Simulation summary

Q: What does DFT-PBE give for monoclinic O4SiZr in No. 3?
A: The average nearest-neighbor distance around Zr (CN = 4) is 1.955 Å.